Computed values

amorphous InGaZnO4 of low density (5.53 g/cm³), O atom (bonded to 1 In, 1 Ga and 1 Zn; 3.56 Å from the defect) at interstitial H (charge +1; as a hydroxyl; nearest metals Ga at 2.4 Å, Ga at 2.5 Å, In at 2.7 Å, Ga at 2.8 Å and In at 3.5 Å) by LAK on r2SCAN geometries (remark: such values missed their lab check; a learned potential made the glass) -> electric quadrupole coupling constant C_Q of the O-17 nucleus 4.81 MHz